At the DD-RSH-CAM level, a N dopant on a S site (N_S) in ordered ZnSe0.25S0.75 in P-43m (an ordered alloy) (remark: not converged with the cell's size; this method missed its lab check) shows an E(-1/0) - E_VBM of 0.60 eV and an E_CBM - E(-1/0) of 3.10 eV.
At the HSE06-D3(BJ)//r²SCAN+rVV10 level, the reaction N-H* + Sn(NMe2)4 → N-Sn(NMe2)3* + HNMe2 (first ligand exchange) on Si(100)-(2×1) fully terminated by H–Si–Si–NH2 dimers, all oriented the same way along the row (1.18 nm² cell) (remark: its k-points omit Γ, so the gap may be too wide) shows a calculated band gap of the thin slab before the reaction step (surface states included) of 1.96 eV, a slab HOMO energy vs. vacuum before reaction of -4.82 eV, an E_LUMO of the slab vs. vacuum (before the step) of -2.85 eV, a calculated thin-slab band gap including surface states at the transition state of 1.99 eV, a calculated E_gap (thin slab, incl. surface states, after reaction, any gas product removed) of 1.98 eV and a highest occupied orbital energy E_HOMO of the reacted slab (vacuum level at zero, any gaseous product desorbed) of -4.29 eV.